Calculated properties

Crystal; Case; Functional; Remark; 1σ of the Ga 2p CLS (N = 16 sites with Ga as that atom) [eV]; 1σ of the Zn 2p CLS (N = 5 sites with Zn as that atom) [eV]
amorphous Ga-Zn oxide (Ga:Zn = 1:2); nearest metal to an H on metal at an O vacancy holding one H (charge +1); HSE06 ΔSCF on r2SCAN geometries; "not checked against measurements; a learned potential made the glass; some sites include a lasting rearrangement of the glass"; 0.26; 0.22